Simulation summary

When the F_{O}-Hf_{Y} complex in bixbyite O3Y2 is calculated with HSE (remark: shallow levels aren't counted), the most positive stable charge state is 2 e and the lowest stable q is -2 e. When the Sc_{Hf}-Sn_{Hf} complex in m-HfO2 is calculated with HSE (remark: shallow levels aren't counted), the most positive stable charge state is 2 e and the lowest stable q is -3 e. When the In_{Ga}-H_{i} complex in wurtzite GaN is calculated with HSE (remark: shallow levels aren't counted), the most positive stable charge state is 1 e and the lowest stable q is -1 e. We ran HSE on B on C's site next to P on Si's site in 3C-SiC (space group F-43m) (remark: shallow levels aren't counted) and found that its most positive stable charge state is 1 e and its lowest stable q is 0 e.